DFT results

1. NiCu2 (space group P-3m1): GGA-PBEsol lowest optical phonon at the zone centre (negative if imaginary) 109.9 cm⁻¹
2. Ba$_{3}$LaO$_{4}$ (space group C2/m), -4.5% (001) biaxial strain, out-of-plane dimension fixed: SevenNet-0 (machine-learned potential) lowest optical phonon at the zone centre (negative if imaginary) 62.89 cm⁻¹
3. HfPdCuIn (space group F-43m): DFT-LDA lowest optical phonon at the zone centre (negative if imaginary) 117.7 cm⁻¹
4. CaGa$_{3}$ (space group Pm-3m): PBEsol+D3(BJ) lowest optical phonon at the zone centre (negative if imaginary) 96.68 cm⁻¹
5. Zr2S2SeTe (space group P3m1), +0.5% biaxial strain in the (0001) plane: r2SCAN+D3(BJ) lowest optical phonon at the zone centre (negative if imaginary) 26.02 cm⁻¹
6. Fe$_{3}$InSn$_{2}$ (space group P6/mmm): GGA-PBEsol (remark: not the ground state) lowest optical phonon at the zone centre (negative if imaginary) 84.27 cm⁻¹
7. ZrMo$_{4}$ (space group R-3m): r2SCAN meta-GGA lowest optical phonon at the zone centre (negative if imaginary) 189.6 cm⁻¹
8. CdHg$_{3}$Te$_{4}$ (space group I-42m), under an applied pressure of 2 GPa: r2SCAN meta-GGA lowest optical phonon at the zone centre (negative if imaginary) 10.16 cm⁻¹
9. zinc-blende BeS (space group F-43m), +1% uniaxial strain along [110]: GGA-PBEsol lowest optical phonon at the zone centre (negative if imaginary) 565.9 cm⁻¹, mean lattice thermal conductivity at 300 K 172.5 W/(m K), mean lattice thermal conductivity at 300 K with a single isotope of each element 189.1 W/(m K)
10. Cd$_{6}$SeS$_{3}$Te$_{2}$ (space group C2), shear strain of +2.4% between the [100] and [010] directions: GGA-PBEsol lowest optical phonon at the zone centre (negative if imaginary) 35.47 cm⁻¹
11. ScLaPt$_{2}$Al$_{2}$ (space group P-3m1): HSE06 hybrid DFT lowest optical phonon at the zone centre (negative if imaginary) 65.18 cm⁻¹
12. CaGa$_{2}$Si$_{2}$ (space group P-3m1): PET-OMat-S (machine-learned potential) lowest optical phonon at the zone centre (negative if imaginary) 72.05 cm⁻¹
13. LaH$_{2}$I (space group P-3m1), shear strain of +5.4% between the [11-20] and [0001] directions: DFT-LDA lowest optical phonon at the zone centre (negative if imaginary) 30.59 cm⁻¹
14. CsRbH$_{2}$ (space group R3m): GGA-PBEsol lowest optical phonon at the zone centre (negative if imaginary) 42.82 cm⁻¹, mean electronic relative permittivity 3.178, long-wavelength refractive index (mean over directions) 1.783, birefringence (extraordinary less ordinary index) 0.036
15. HfPd$_{3}$ (space group Pm-3m): GGA-PBEsol lowest optical phonon at the zone centre (negative if imaginary) 115.5 cm⁻¹, electron-phonon coupling constant λ 0.059, electrons' mean free path at 300 K 51.29 nm
16. CdPt$_{5}$As (space group P4/mmm), at the lattice parameters of CdPt$_{5}$P: PET-OMat-S (machine-learned potential) lowest optical phonon at the zone centre (negative if imaginary) 66.00 cm⁻¹